1. α-hafnium oxide phosphate, electrons in the conduction band: HSE06 + spin-orbit coupling thermoelectric power at room temperature and a carrier density of 1e+18 cm⁻³ -634 μV K⁻¹, thermoelectric power at room temperature and a carrier density of 1e+19 cm⁻³ -435 μV K⁻¹, thermoelectric power at room temperature and a carrier density of 1e+20 cm⁻³ -239 μV K⁻¹, thermoelectric power at room temperature and a carrier density of 1e+21 cm⁻³ -56 μV K⁻¹
2. pseudowollastonite-type barium germanate, mobile holes (h⁺): HSE06 + spin-orbit coupling (remark: The holes are so heavy that they may hop rather than move in bands, which the calculation assumes) thermoelectric power at room temperature and a carrier density of 1e+18 cm⁻³ 745 μV K⁻¹, thermoelectric power at room temperature and a carrier density of 1e+19 cm⁻³ 547 μV K⁻¹, thermoelectric power at room temperature and a carrier density of 1e+20 cm⁻³ 348 μV K⁻¹, thermoelectric power at room temperature and a carrier density of 1e+21 cm⁻³ 154 μV K⁻¹
3. LiMg2Ga in Fm-3m, mobile holes (h⁺): HSE06 + spin-orbit coupling thermoelectric power at room temperature and a carrier density of 1e+18 cm⁻³ -4 μV K⁻¹, thermoelectric power at room temperature and a carrier density of 1e+19 cm⁻³ -4 μV K⁻¹, thermoelectric power at room temperature and a carrier density of 1e+20 cm⁻³ -3 μV K⁻¹, thermoelectric power at room temperature and a carrier density of 1e+21 cm⁻³ 2 μV K⁻¹
4. SrMgSn in Pnma, electrons in the conduction band: HSE06 + spin-orbit coupling thermoelectric power at room temperature and a carrier density of 1e+18 cm⁻³ -26 μV K⁻¹, thermoelectric power at room temperature and a carrier density of 1e+19 cm⁻³ -68 μV K⁻¹, thermoelectric power at room temperature and a carrier density of 1e+20 cm⁻³ -105 μV K⁻¹, thermoelectric power at room temperature and a carrier density of 1e+21 cm⁻³ -38 μV K⁻¹